First-principles data

Zr3Sn (Pm-3m)
functional: phonons alone in r2SCAN, at 300 K
electron mean free path at 300 K: 2.6 nm